{"compound": "MoP₂", "space_group": "Cmc2₁, no. 36", "system": "As-for-Mo substitution (AsMo), As doping level: 25%", "method": "revTPSS", "N(E) within ~0.4 eV of E_F [states/eV per atom]": 0.276}
{"compound": "Pt6PbAl", "space_group": "P4/mmm", "method": "r2SCAN meta-GGA", "N(E) within ~0.4 eV of E_F [states/eV per atom]": 0.470}
{"compound": "Sc₄Co₃Ga", "space_group": "P4/mmm, no. 123", "system": "neutral Co-site vacancy (VCo) (site 1 of 2), 32-atom simulation cell", "method": "DFT (PBEsol)", "N(E) within ~0.4 eV of E_F [states/eV per atom]": 0.595, "spin polarisation near the Fermi level [%]": 5.39}
{"compound": "Ta₅C₂N₃", "space_group": "Cm, no. 8", "system": "neutral C-site vacancy (VC) (site 1 of 2), 30-atom simulation cell", "method": "vdW-DF3-opt1", "N(E) within ~0.4 eV of E_F [states/eV per atom]": 0.414}
{"compound": "Zr2Cu2P3", "space_group": "P-1", "system": "neutral Cu vacancy (6-fold site), 28-atom cell", "method": "DFT (PBEsol)", "N(E) within ~0.4 eV of E_F [states/eV per atom]": 0.361}
{"compound": "Sc₄SiAsS₂", "space_group": "P2/m, no. 10", "method": "AM05", "N(E) within ~0.4 eV of E_F [states/eV per atom]": 0.295}
{"compound": "Co₂Ni₂GeSi₃", "space_group": "Pm, no. 6", "method": "r2SCAN meta-GGA", "N(E) within ~0.4 eV of E_F [states/eV per atom]": 0.311}
{"compound": "Pt₃NiCu₄", "space_group": "Amm2, no. 38", "method": "DFT (PBEsol)", "N(E) within ~0.4 eV of E_F [states/eV per atom]": 0.979, "spin polarisation near the Fermi level [%]": -6.66, "max. atomic spin moment m_s [Bohr magnetons]": 0.155}